Computed values

| Formula | System | Theory | Remark | Result |
|---|---|---|---|---|
| bare Rh(111) | ordered monolayer of the phosphonic acid C6H7O3P (R-PO(OH)2 → RPO3H* + ½ H2, R = phenyl), 3.22 molecules per nm², 1 per cell | rev-vdW-DF2 | this kind of calculation missed its lab check; such changes were mostly too negative | work function shift ΔΦ on coating -1.63 eV |
| pristine (111) facet of Ni | ordered monolayer of the sulfonic acid C6H6O3S (R-SO3H → RSO3* + ½ H2, R = phenyl), 4.81 molecules per nm², 2 per cell | optB88-vdW on rev-vdW-DF2 geometries | this kind of calculation missed its lab check; such changes were mostly too negative; noisy by about 0.05 eV | work function shift ΔΦ on coating -2.70 eV |
| pristine (100) facet of Cu | ordered monolayer of the carboxylic acid C8H8O2 (R-COOH → RCOO* + ½ H2, R = benzyl), 3.94 molecules per nm², 2 per cell | r2SCAN+rVV10 on rev-vdW-DF2 geometries | this kind of calculation missed its lab check; such changes were mostly too negative | work function shift ΔΦ on coating -0.67 eV |
| bare monoclinic ZrO2(001) substrate | ordered monolayer of the thiol C10H5F17S (R-SH → RS* + H*, R = 1H,1H,2H,2H-perfluorodecyl, H* on a surface anion), 2.48 molecules per nm², 2 per cell | BEEF-vdW on rev-vdW-DF2 geometries | this kind of calculation missed its lab check; such changes were mostly too negative; the surface may rebuild to a lower form; includes a rearrangement of the surface | work function shift relative to the uncoated surface, from the vacuum potential step in the absence of band bending 0.44 eV |
| 4H-SiC (0001) bearing a single OH on each uppermost Si atom | ordered monolayer of the aminosilane C16H21NSi (O-H* + R-SiMe2(NMe2) → O-SiMe2R* + HNMe2, R = biphenyl-4-yl), 2.44 molecules per nm², 1 per cell | optB88-vdW on rev-vdW-DF2 geometries | this kind of calculation missed its lab check; on the hexagonally stacked one of this polytype's two terraces; such changes were mostly too negative; the uncoated slab has two close forms, which differ in work function | work function shift relative to the uncoated surface, from the vacuum potential step in the absence of band bending -0.07 eV |
| alpha-phase Al2O3 with a clean exposed (1-102) plane | ordered monolayer of the sulfonic acid C4H10O3S (R-SO3H → RSO3* + H*, R = butyl, H* on a surface anion), 2.74 molecules per nm², 2 per cell | r2SCAN+rVV10 on rev-vdW-DF2 geometries | this kind of calculation missed its lab check; such changes were mostly too negative | work function shift relative to the uncoated surface, from the vacuum potential step in the absence of band bending -0.30 eV |
| clean NiAl(110) | ordered monolayer of the amine C4H11N (R-NH2 → RNH2*, R = butyl), 4.33 molecules per nm², 1 per cell | rev-vdW-DF2 | this kind of calculation missed its lab check; such changes were mostly too negative | work function shift ΔΦ on coating -2.89 eV |
| TiO2 (anatase, (101) surface, no adsorbates) | ordered monolayer of the carboxylic acid C12H22O2 (R-COOH → RCOO* + H*, R = undec-10-enyl, H* on a surface anion), 3.45 molecules per nm², 2 per cell | BEEF-vdW on rev-vdW-DF2 geometries | this kind of calculation missed its lab check; such changes were mostly too negative | work function shift relative to the uncoated surface, from the vacuum potential step in the absence of band bending -0.90 eV |